Relaxed structures from a DFT study of N on O's site near the interface of amorphous Al2O3 on amorphous InGaZnO4

They can include metastable forms and reference structures, such as a clean host or a free molecule. Learned potentials proposed many of the starting structures, and made any amorphous part.

A periodic cell (Al52Ga20In20NO157Zn20, charge +3, net moment 2 μB), relaxed in HSE06:
270
Lattice="11 0 0 0 11 0 0 0 25.6374" pbc="T T T"
O 0.264 10.073 0.142
Ga 8.367 3.638 0.186
O 7.534 9.52 0.277
In 2.637 3.961 0.547
Zn 3.603 0.43 0.65
O 5.697 7.206 0.683
Zn 6.821 0.275 0.756
In 10.965 6.088 1.04
In 9.407 9.155 1.007
O 9.058 5.173 1.071
Ga 5.689 5.307 1.061
In 3.571 7.564 1.06
O 1.332 7.741 1.07
O 5.737 3.22 1.23
O 3.835 5.441 1.301
O 9.126 2.522 1.504
Zn 0.014 2.627 1.465
O 3.263 9.78 1.649
O 3.304 2.101 1.849
Zn 1.377 9.754 1.769
O 0.993 4.245 2.084
O 5.572 0.289 2.313
O 0.746 0.978 2.354
O 9.588 7.473 2.396
Ga 5.221 2.084 2.555
O 8.882 10.568 2.553
O 6.451 5.589 2.843
Zn 8.448 5.781 2.822
O 4.376 7.718 3.077
Ga 2.258 1.577 3.281
Zn 8.741 2.806 3.319
Ga 10.395 0.205 3.356
O 1.069 6.597 3.527
O 0.372 9.57 3.471
In 4.295 9.852 3.484
O 7.064 1.974 3.643
Ga 1.394 4.788 3.811
Ga 10.691 7.794 3.801
Zn 5.112 4.701 3.953
Zn 2.913 7.055 4.146
In 7.503 10.9 4.222
O 4.598 2.724 4.257
O 9.406 4.354 4.285
O 3.251 5.129 4.324
In 6.153 7.38 4.265
O 2.946 0.263 4.368
O 1.578 2.859 4.402
O 6.103 9.43 4.418
O 9.918 1.443 4.622
O 8.088 6.944 4.921
Ga 6.202 2.469 5.228
O 3.017 8.686 5.167
Zn 1.292 9.476 5.223
Zn 10.781 3.194 5.377
O 6.38 4.269 5.498
O 10.818 8.008 5.604
O 8.902 10.099 5.635
In 2.921 3.682 5.826
O 1.006 4.811 5.801
In 8.384 5.107 5.916
O 6.686 0.927 5.999
O 5.218 6.783 6.067
Zn 3.123 0.38 6.311
In 8.893 8.24 6.642
In 9.947 0.555 6.698
Zn 0.492 6.456 6.705
O 0.938 10.659 6.732
In 3.942 8.124 6.962
O 3.283 2.134 7.093
O 10.267 2.604 7.164
Zn 5.871 5.408 7.34
O 9.565 6.248 7.326
O 4.338 10.243 7.298
N 3.928 4.666 7.557
O 1.785 7.71 7.597
O 7.593 4.405 7.747
O 7.169 8.709 7.73
In 6.577 10.733 7.685
Ga 0.892 9.321 8.032
O 3.192 5.485 8.078
O 8.553 0.53 8.291
O 10.168 8.904 8.498
O 6.022 1.804 8.601
In 7.988 2.554 8.633
Ga 4.258 2.316 8.659
In 0.172 2.98 9.009
Zn 8.689 5.504 9.004
O 4.295 8.221 9.044
O 5.907 6.006 9.236
Ga 4.019 10.077 9.217
O 2.044 9.63 9.433
O 0.115 0.952 9.458
O 3.6 0.859 9.583
Zn 2.231 7.533 9.594
In 6.406 8.061 9.59
O 9.374 3.769 9.726
O 5.912 10.226 9.728
O 1.65 3.876 9.991
O 4.348 3.487 10.148
Ga 9.987 7.931 10.098
Zn 1.79 0.362 10.239
O 8.329 7.046 10.187
In 9.474 0.202 10.441
Ga 4.698 5.311 10.424
O 0.444 6.877 10.379
Zn 6.077 1.05 10.552
O 7.958 1.627 10.661
O 3.205 6.435 10.813
Ga 2.843 3.015 11.207
O 9.755 9.351 11.29
O 2.115 1.456 11.745
In 1.18 5.353 11.661
In 9.077 2.973 11.836
O 3.382 9.389 11.881
O 5.433 5.919 12.037
Zn 7.516 6.368 12.013
Ga 4.221 7.544 12.017
O 5.882 8.471 12.039
O 5.238 1.216 12.25
O 10.899 3.732 12.296
O 10.083 1.021 12.455
O 2.86 4.269 12.494
O 8.073 4.635 12.478
Zn 4.936 10.342 12.556
Ga 0.852 1.248 13.019
Ga 9.784 8.941 13.112
O 8.282 7.804 13.24
Ga 2.249 9.111 13.337
O 0.514 8.268 13.422
Zn 4.344 4.906 13.486
O 3.233 7.367 13.531
Ga 5.967 2.028 13.687
O 0.621 5.615 13.691
O 7.839 2.212 13.754
Ga 6.667 8.469 13.823
O 1.454 10.746 13.889
O 5.867 3.821 14.029
Al 0.002 4.031 14.11
Al 7.703 4.132 14.123
O 6.238 10.227 14.123
O 0.76 2.439 14.361
O 9.488 10.012 14.572
Al 0.618 7.003 14.682
In 9.28 1.105 14.855
O 9.378 3.877 14.889
O 7.41 5.642 15.081
O 3.075 9.27 15.101
Al 3.612 7.544 15.343
O 5.7 7.653 15.265
O 5.322 1.493 15.372
O 4.101 5.725 15.354
O 10.16 7.28 15.61
Al 1.897 10.468 15.634
Al 6.162 10.976 15.722
O 3.02 3.422 15.776
O 1.946 6.811 15.776
Al 5.786 5.767 15.888
Al 9.792 9.021 16.05
Al 1.344 2.54 16.083
O 0.631 4.278 16.064
Al 2.417 5.073 16.075
Al 8.602 6.537 16.088
O 7.811 0.355 16.251
O 2.188 1.027 16.291
Al 4.568 2.818 16.374
O 8.15 8.305 16.354
O 0.424 9.704 16.367
O 10.46 1.905 16.511
Al 9.767 3.616 16.708
O 5.708 4.159 16.794
O 5.498 9.796 16.828
Al 6.485 8.27 16.961
O 8.901 5.193 17.231
O 8.036 2.866 17.27
O 3.927 7.7 17.292
O 6.637 6.444 17.402
Al 7.242 4.381 17.653
O 2.682 10.206 17.688
Al 7.885 1.211 17.798
O 2.483 5.234 17.841
Al 4.138 9.348 17.842
O 4.253 1.973 17.874
Al 2.608 1.088 18.117
O 1.498 2.601 18.064
Al 0.942 9.62 18.073
Al 2.687 6.903 18.313
O 10.301 3.547 18.53
O 6.457 0.593 18.636
Al 1.127 4.34 18.64
O 1.352 7.999 18.581
O 10.157 9.123 18.551
Al 10.864 1.82 18.67
O 6.723 8.547 18.733
O 9.296 0.863 18.791
O 0.833 0.226 18.864
O 0.098 5.781 18.919
Al 7.194 6.838 19.175
Al 9.433 5.088 19.252
Al 10.677 7.475 19.29
Al 5.076 1.578 19.41
O 7.436 4.804 19.36
O 8.928 6.875 19.368
O 4.518 9.404 19.623
Al 9.459 10.329 19.638
O 3.344 0.932 19.848
Al 6.361 10.031 19.769
O 3.436 6.776 19.918
O 1.894 4.271 20.315
O 5.891 2.906 20.388
O 5.931 6.462 20.376
O 0.463 1.916 20.519
O 7.977 10.187 20.501
Al 0.948 0.222 20.742
Al 4.797 7.814 20.716
Al 6.113 4.708 20.795
O 5.58 0.442 20.866
Al 3.776 10.543 20.91
O 9.742 4.709 20.975
Al 2.933 5.522 21.044
O 0.103 7.519 21.009
O 2.076 9.863 20.967
O 10.438 10.392 21.071
Al 1.334 3.055 21.454
O 6.112 8.869 21.459
Al 6.492 1.809 21.71
O 4.346 4.634 21.668
Al 0.036 5.798 21.823
Al 1.665 8.169 21.781
O 3.582 8.204 22.012
O 1.802 6.295 22.147
Al 7.547 9.601 22.097
O 8.157 2.337 22.196
O 7.149 4.873 22.317
O 2.713 2.428 22.442
Al 8.818 4.163 22.401
O 0.492 4 22.625
O 3.933 10.917 22.715
O 0.925 0.449 22.819
Al 10.469 10.07 22.789
Al 4.11 3.409 22.921
O 8.985 8.962 22.898
O 7.055 0.103 23.065
O 5.569 2.423 23.115
O 9.803 5.954 23.106
Al 2.573 0.847 23.259
O 0.717 8.825 23.263
Al 4.146 7.915 23.634
Al 8.36 1.381 23.699
Al 6.559 5.746 23.75
O 5.013 6.442 23.686
Al 5.38 10.827 23.731
Al 9.243 7.424 23.773
O 9.768 0.347 23.976
O 9.284 3.594 24.135
O 5.376 9.129 24.246
Al 0.061 3.838 24.278
O 7.57 7.136 24.265
Al 0.457 0.641 24.739
O 4.011 3.455 24.697
O 2.828 8.114 24.764
O 2.271 0.589 24.932
Al 5.692 2.677 25.044
Al 1.032 8.435 24.993
O 7.456 1.95 25.147
O 6.665 4.566 25.126
O 5.199 0.815 25.198
O 0.425 2.36 25.201
O 1.001 4.978 25.22
O 10.238 7.73 25.221
Al 6.553 8.232 25.228

A periodic cell (Al52Ga20In20NO157Zn20, charge +2, net moment 1 μB), relaxed in HSE06:
270
Lattice="11 0 0 0 11 0 0 0 25.6374" pbc="T T T"
Ga 8.371 3.677 0.237
O 0.276 10.091 0.167
O 7.578 9.501 0.257
Zn 6.888 0.272 0.647
Zn 3.584 0.509 0.603
In 2.639 3.906 0.553
O 5.68 7.216 0.669
Ga 5.703 5.314 1.036
In 3.533 7.506 1.036
O 1.34 7.762 1.094
In 9.432 9.154 1.057
O 5.825 3.18 1.172
O 9.03 5.219 1.164
In 10.977 6.089 1.161
O 3.848 5.394 1.28
Zn 0.021 2.6 1.528
O 3.295 9.813 1.55
O 9.11 2.541 1.552
O 3.219 2.14 1.688
Zn 1.411 9.838 1.791
O 0.948 4.243 2.16
O 5.747 0.254 2.271
O 0.838 1.028 2.461
Ga 5.532 2.055 2.54
O 9.635 7.541 2.458
O 8.944 10.588 2.588
O 6.383 5.538 2.824
Zn 8.417 5.871 2.923
O 4.268 7.667 3.044
Ga 2.456 1.74 3.32
In 4.381 9.796 3.309
Ga 10.448 0.251 3.392
Zn 8.691 2.812 3.373
O 1.006 6.593 3.545
O 0.462 9.627 3.545
O 7.03 2.002 3.814
Zn 4.968 4.622 3.834
O 4.496 2.663 3.94
Ga 1.338 4.779 3.883
Ga 10.736 7.89 3.889
Zn 2.809 7.093 4.18
In 7.437 10.88 4.188
O 3.074 0.235 4.286
In 6.013 7.26 4.287
O 6.128 9.303 4.253
O 9.371 4.316 4.356
O 3.178 5.158 4.371
O 1.633 2.868 4.53
O 9.914 1.43 4.685
O 7.969 6.828 4.846
Zn 1.632 9.963 5.13
O 3.023 8.682 5.208
Ga 5.789 2.43 5.374
Zn 10.736 3.175 5.437
O 6.16 4.227 5.483
O 10.647 7.979 5.675
O 8.667 10.136 5.733
O 6.184 0.688 5.853
O 0.888 4.833 5.851
In 8.234 5.035 5.917
Zn 4.025 0.405 6.004
In 2.841 3.865 6.014
O 5.11 6.714 6.12
O 4.124 2.241 6.564
In 9.901 0.525 6.719
In 8.789 8.216 6.655
O 0.777 10.615 6.71
Zn 0.311 6.457 6.75
In 3.848 8.04 7.029
O 10.183 2.614 7.234
Zn 5.711 5.291 7.346
O 4.409 10.103 7.297
O 9.371 6.215 7.351
O 1.733 7.61 7.631
O 7.464 4.303 7.709
In 6.592 10.705 7.695
N 3.789 4.343 7.826
O 7.118 8.682 7.795
Ga 0.843 9.246 7.936
O 8.504 0.505 8.282
Ga 4.372 2.524 8.531
O 10.135 8.861 8.506
O 6.075 1.788 8.607
In 8.034 2.532 8.637
O 3.462 5.345 8.572
Zn 8.384 5.537 9.008
In 0.095 3.092 9.071
O 4.22 8.228 9.116
Ga 3.953 10.152 9.148
O 3.46 1.022 9.208
O 5.985 5.992 9.235
O 2.008 9.689 9.335
O 10.995 1.063 9.517
Zn 2.194 7.571 9.644
In 6.323 8.083 9.64
O 9.277 3.852 9.75
O 5.792 10.284 9.768
Zn 1.743 0.484 10.033
O 1.671 3.867 10.003
Ga 9.95 7.907 10.103
O 8.271 7.085 10.237
O 4.493 3.425 10.301
Ga 4.624 5.318 10.335
O 0.418 6.885 10.416
In 9.468 0.196 10.55
Zn 6.043 1.15 10.528
O 7.971 1.617 10.696
O 3.127 6.448 10.896
Ga 2.908 2.984 11.192
O 9.751 9.333 11.323
O 2.133 1.411 11.66
In 1.226 5.356 11.663
In 9.052 3.013 11.834
O 3.381 9.376 11.882
O 5.394 5.934 11.99
Zn 7.462 6.367 11.999
Ga 4.205 7.539 12.025
O 5.887 8.47 12.038
O 5.227 1.212 12.247
O 10.887 3.742 12.272
O 2.841 4.202 12.527
O 8.05 4.654 12.502
Zn 4.971 10.327 12.481
O 10.092 1.036 12.55
Ga 0.909 1.262 12.989
Ga 9.79 8.896 13.136
O 8.281 7.774 13.272
Ga 2.265 9.12 13.342
Zn 4.348 4.902 13.439
O 0.535 8.267 13.444
O 3.243 7.377 13.56
Ga 5.954 2.036 13.677
O 0.655 5.607 13.701
O 7.826 2.224 13.759
Ga 6.674 8.467 13.824
O 1.478 10.761 13.886
O 5.856 3.827 14.046
Al 0.019 4.025 14.079
Al 7.701 4.125 14.136
O 6.252 10.225 14.108
O 0.83 2.465 14.331
O 9.496 9.983 14.585
Al 0.647 6.996 14.69
In 9.306 1.087 14.799
O 9.4 3.886 14.874
O 7.416 5.626 15.104
O 3.083 9.274 15.123
O 5.713 7.647 15.271
O 5.329 1.488 15.367
O 4.106 5.722 15.355
Al 3.622 7.545 15.353
O 10.185 7.275 15.615
Al 1.903 10.476 15.625
Al 6.179 10.973 15.703
O 3.034 3.418 15.791
O 1.959 6.811 15.806
Al 5.787 5.757 15.889
Al 1.358 2.54 16.07
O 0.646 4.274 16.088
Al 2.436 5.069 16.08
Al 8.627 6.53 16.073
Al 9.811 9.014 16.07
O 7.828 0.36 16.227
O 2.199 1.026 16.297
Al 4.586 2.816 16.368
O 8.168 8.287 16.366
O 0.444 9.708 16.37
O 10.477 1.904 16.472
Al 9.79 3.615 16.691
O 5.718 4.154 16.804
O 5.521 9.795 16.821
Al 6.499 8.261 16.956
O 8.921 5.197 17.229
O 8.053 2.874 17.255
O 3.944 7.703 17.299
O 6.634 6.436 17.413
Al 7.261 4.391 17.644
O 2.702 10.215 17.712
Al 7.904 1.215 17.769
Al 4.156 9.354 17.832
O 4.271 1.971 17.87
O 2.505 5.229 17.852
Al 2.627 1.094 18.116
O 1.509 2.595 18.071
Al 0.965 9.625 18.073
Al 2.698 6.905 18.308
O 10.311 3.543 18.524
O 10.164 9.118 18.527
O 6.48 0.595 18.622
Al 1.134 4.339 18.628
O 1.365 8.003 18.581
Al 10.879 1.822 18.676
O 6.739 8.548 18.729
O 9.309 0.863 18.773
O 0.836 0.224 18.873
O 0.107 5.783 18.904
Al 9.447 5.087 19.248
Al 7.209 6.839 19.17
Al 10.691 7.475 19.283
Al 5.1 1.579 19.401
O 7.46 4.805 19.357
O 8.943 6.877 19.378
O 4.537 9.406 19.617
Al 9.472 10.328 19.617
O 3.365 0.94 19.846
Al 6.378 10.036 19.757
O 3.445 6.779 19.918
O 1.875 4.282 20.325
O 5.921 2.909 20.374
O 5.945 6.463 20.371
O 0.459 1.922 20.518
O 7.993 10.182 20.489
Al 4.811 7.814 20.712
Al 0.947 0.226 20.751
Al 6.135 4.709 20.786
O 5.609 0.447 20.854
Al 3.784 10.541 20.891
O 9.773 4.709 20.975
Al 2.94 5.521 21.039
O 0.127 7.522 21.003
O 2.085 9.863 20.956
O 10.443 10.376 21.055
Al 1.315 3.065 21.466
O 6.126 8.868 21.455
O 4.359 4.629 21.645
Al 6.526 1.817 21.693
Al 0.051 5.809 21.823
Al 1.681 8.174 21.785
O 3.594 8.21 22.009
Al 7.566 9.592 22.084
O 8.189 2.347 22.202
O 1.816 6.293 22.153
O 7.17 4.878 22.308
O 2.718 2.439 22.426
Al 8.852 4.194 22.423
O 0.485 3.993 22.664
O 3.942 10.922 22.688
O 0.926 0.46 22.766
Al 10.479 10.061 22.775
Al 4.127 3.408 22.904
O 8.999 8.957 22.891
O 7.074 0.094 23.053
O 5.593 2.426 23.088
O 9.804 5.974 23.089
Al 2.571 0.847 23.216
O 0.729 8.834 23.27
Al 4.151 7.907 23.631
Al 8.377 1.366 23.684
Al 6.574 5.753 23.736
O 5.024 6.438 23.66
Al 5.386 10.817 23.701
Al 9.255 7.432 23.795
O 9.788 0.339 23.959
O 9.284 3.652 24.18
O 5.381 9.126 24.236
Al 0.061 3.841 24.327
O 7.576 7.142 24.261
Al 0.457 0.641 24.74
O 4.04 3.46 24.673
O 2.816 8.073 24.746
O 2.259 0.577 24.877
Al 5.714 2.665 25.009
Al 1.027 8.432 25.013
O 7.489 1.935 25.126
O 6.687 4.587 25.115
O 5.211 0.812 25.161
O 0.397 2.346 25.236
O 10.251 7.734 25.239
Al 6.56 8.234 25.227
O 0.992 4.968 25.291

A periodic cell (Al52Ga20In20NO157Zn20, charge +2, net moment 1 μB), relaxed in HSE06:
270
Lattice="11 0 0 0 11 0 0 0 25.6374" pbc="T T T"
O 0.266 10.063 0.145
Ga 8.365 3.651 0.199
O 7.562 9.478 0.263
In 2.657 3.909 0.585
Zn 6.849 0.228 0.72
Zn 3.604 0.426 0.653
O 5.684 7.199 0.676
In 9.422 9.104 1.035
O 9.083 5.179 1.075
Ga 5.686 5.306 1.091
In 0.014 6.056 1.099
In 3.57 7.56 1.091
O 1.345 7.736 1.085
O 5.745 3.201 1.216
O 3.832 5.428 1.33
Zn 10.969 2.639 1.507
O 9.066 2.542 1.555
O 3.27 9.776 1.675
O 3.263 2.081 1.782
Zn 1.386 9.802 1.763
O 1.014 4.222 2.126
O 5.593 0.229 2.273
O 0.741 1.005 2.371
O 9.637 7.444 2.429
Ga 5.333 2.023 2.514
O 8.851 10.573 2.513
O 6.453 5.588 2.849
Zn 8.46 5.759 2.842
O 4.41 7.722 3.106
Ga 10.375 0.207 3.322
Ga 2.263 1.658 3.32
Zn 8.62 2.795 3.367
O 0.353 9.57 3.428
O 1.119 6.546 3.544
In 4.23 9.868 3.55
O 6.881 1.991 3.737
Ga 10.761 7.779 3.828
Ga 1.452 4.733 3.877
O 4.193 2.518 4.016
Zn 5.127 4.836 4.093
Zn 2.958 7 4.192
In 7.536 10.903 4.229
O 9.354 4.355 4.288
In 6.173 7.46 4.306
O 2.772 0.232 4.416
O 9.803 1.444 4.546
O 1.521 2.886 4.49
O 3.273 5.067 4.465
O 6.048 9.525 4.519
O 8.084 6.982 4.92
O 3.013 8.679 5.131
Zn 1.367 9.648 5.131
N 4.398 2.308 5.325
Zn 10.721 3.181 5.359
O 6.443 4.257 5.405
Ga 6.307 2.443 5.51
O 8.983 10.027 5.521
O 10.871 8.025 5.615
O 0.949 4.849 5.891
In 8.362 5.147 5.932
O 5.175 6.759 6.048
O 7.223 1.021 6.127
In 2.77 3.797 6.221
Zn 2.896 0.653 6.455
In 8.924 8.253 6.641
In 9.839 0.54 6.651
Zn 0.489 6.514 6.745
O 0.878 10.673 6.707
In 3.992 8.235 6.909
O 10.171 2.567 7.123
O 4.295 10.423 7.223
O 9.555 6.278 7.321
Zn 5.737 5.32 7.394
O 2.413 2.216 7.583
O 4.243 4.137 7.594
O 1.857 7.694 7.61
O 7.584 4.412 7.74
O 7.167 8.771 7.675
In 6.594 10.811 7.723
Ga 0.925 9.328 7.989
O 8.612 0.469 8.383
O 5.998 1.876 8.478
O 10.213 8.873 8.464
Ga 4.182 2.565 8.621
In 8.065 2.554 8.586
In 0.412 2.881 8.821
Zn 8.75 5.472 8.992
O 4.336 8.318 8.959
Ga 4.056 10.186 9.141
O 5.914 6.068 9.232
O 2.102 9.704 9.362
O 0.159 0.959 9.537
In 6.427 8.104 9.54
O 3.729 0.97 9.606
O 9.535 3.748 9.629
Zn 2.292 7.603 9.59
O 5.932 10.279 9.722
O 1.692 3.924 10.008
Ga 10.009 7.952 10.085
Zn 1.883 0.428 10.22
O 8.361 7.049 10.158
O 4.445 3.495 10.306
In 9.459 0.251 10.444
Ga 4.75 5.324 10.423
O 0.493 6.94 10.393
Zn 5.954 1.231 10.461
O 7.924 1.711 10.63
O 3.27 6.472 10.76
Ga 2.869 3.072 11.249
O 9.755 9.378 11.271
In 1.16 5.358 11.627
In 9.132 3.038 11.72
O 2.165 1.49 11.765
O 3.396 9.402 11.865
O 5.466 5.956 12.048
Zn 7.539 6.391 11.983
Ga 4.247 7.566 12.001
O 5.903 8.505 12.02
O 5.263 1.231 12.246
O 10.939 3.711 12.301
O 10.07 1.046 12.475
O 2.827 4.33 12.543
O 8.119 4.66 12.455
Zn 4.996 10.358 12.471
Ga 0.856 1.28 12.988
Ga 9.799 8.961 13.085
O 8.3 7.817 13.23
Ga 2.271 9.135 13.32
O 0.532 8.295 13.416
Zn 4.361 4.939 13.467
O 3.26 7.386 13.518
Ga 5.981 2.049 13.673
O 0.564 5.641 13.662
O 7.841 2.24 13.759
Ga 6.683 8.483 13.805
O 1.459 10.769 13.867
O 5.88 3.848 14.013
Al 0.014 4.038 14.103
Al 7.729 4.133 14.093
O 6.259 10.235 14.112
O 0.759 2.436 14.369
O 9.499 10.025 14.552
Al 0.627 7.017 14.659
In 9.299 1.13 14.806
O 9.395 3.883 14.891
O 7.435 5.643 15.071
O 3.064 9.277 15.104
Al 3.619 7.552 15.329
O 5.719 7.659 15.254
O 5.34 1.505 15.365
O 4.114 5.736 15.356
O 10.179 7.296 15.604
Al 1.884 10.485 15.605
Al 6.183 10.986 15.703
O 3.034 3.424 15.78
O 1.956 6.808 15.751
Al 5.806 5.767 15.865
Al 9.8 9.036 16.021
Al 1.355 2.546 16.081
O 0.652 4.287 16.059
Al 2.435 5.078 16.07
Al 8.626 6.543 16.071
O 7.833 0.367 16.235
O 2.194 1.028 16.293
O 8.166 8.31 16.349
Al 4.586 2.822 16.365
O 0.426 9.722 16.366
O 10.473 1.912 16.522
Al 9.778 3.621 16.703
O 5.723 4.163 16.785
O 5.514 9.806 16.817
Al 6.498 8.274 16.945
O 8.918 5.205 17.228
O 8.051 2.877 17.275
O 3.934 7.711 17.287
O 6.646 6.447 17.394
Al 7.255 4.396 17.643
O 2.697 10.217 17.71
Al 7.903 1.216 17.782
O 2.493 5.243 17.84
Al 4.153 9.358 17.832
O 4.27 1.978 17.869
Al 2.624 1.093 18.114
O 1.514 2.607 18.066
Al 0.955 9.629 18.068
Al 2.701 6.912 18.311
O 10.317 3.557 18.528
O 6.476 0.597 18.631
Al 1.137 4.346 18.637
O 1.363 8.005 18.573
O 10.174 9.129 18.564
Al 10.873 1.824 18.652
O 6.732 8.551 18.723
O 9.304 0.869 18.791
O 0.838 0.232 18.867
O 0.11 5.789 18.921
Al 9.445 5.095 19.248
Al 7.204 6.842 19.166
Al 10.689 7.483 19.289
Al 5.095 1.583 19.402
O 7.448 4.813 19.355
O 8.938 6.882 19.373
O 4.532 9.408 19.622
Al 9.471 10.337 19.638
O 3.362 0.944 19.846
Al 6.375 10.035 19.761
O 3.443 6.78 19.92
O 1.893 4.278 20.323
O 5.909 2.911 20.383
O 5.94 6.466 20.371
O 0.469 1.921 20.518
O 7.988 10.182 20.498
Al 0.95 0.227 20.745
Al 4.807 7.818 20.718
Al 6.129 4.712 20.791
O 5.597 0.447 20.861
Al 3.786 10.552 20.9
O 9.757 4.709 20.973
Al 2.942 5.524 21.046
O 0.122 7.522 21.009
O 2.086 9.869 20.967
O 10.444 10.393 21.076
Al 1.332 3.058 21.461
O 6.122 8.869 21.459
Al 6.508 1.815 21.704
O 4.355 4.631 21.663
Al 0.047 5.801 21.822
Al 1.678 8.172 21.786
O 3.59 8.2 22.019
Al 7.561 9.594 22.094
O 8.171 2.337 22.199
O 1.811 6.291 22.154
O 7.16 4.869 22.318
O 2.717 2.43 22.445
Al 8.84 4.174 22.41
O 0.489 3.991 22.643
O 3.941 10.919 22.706
O 0.929 0.452 22.813
Al 10.479 10.064 22.793
Al 4.118 3.409 22.921
O 8.995 8.951 22.898
O 7.066 0.094 23.063
O 5.58 2.423 23.107
O 9.806 5.956 23.095
Al 2.575 0.843 23.256
O 0.731 8.823 23.27
Al 4.149 7.903 23.642
Al 8.369 1.373 23.696
O 5.024 6.435 23.677
Al 5.387 10.816 23.72
Al 6.566 5.733 23.756
Al 9.252 7.418 23.786
O 9.775 0.339 23.973
O 9.286 3.608 24.149
O 5.383 9.12 24.242
Al 0.068 3.825 24.304
O 7.578 7.12 24.267
O 4.028 3.455 24.695
Al 0.457 0.634 24.752
O 2.836 8.105 24.777
O 2.271 0.579 24.926
Al 5.7 2.663 25.034
Al 1.038 8.421 25.006
O 7.465 1.938 25.142
O 6.672 4.566 25.141
O 5.206 0.802 25.186
O 0.388 2.341 25.234
O 10.255 7.713 25.228
Al 6.554 8.212 25.223
O 1.022 4.947 25.25
